Computed values

Q: What does r2SCAN+D3(BJ) give for HgBr₂ (mercury bromide) (P4₂/nmc, #137)?
A: The computed smallest direct gap is 1.690 eV.
In the lab, HgBr2 (Cmc21) shows a band gap of 3.6 eV.

Q: What does r2SCAN+rVV10 give for SnGe₄SeTe₄ (Cm, #8) (-3% biaxial strain in the (100) plane, other dimensions held)?
A: The computed smallest direct gap is 0.502 eV.

Task: estimate the HSEsol result for GeSi3 (R3m).
Answer: computed smallest direct gap 1.786 eV

Task: estimate the HSE06@PBE result for rock-salt CaS.
Answer: computed smallest direct gap 4.418 eV
As measured, CaS (Fm-3m) has a smallest direct gap of 5.3 eV.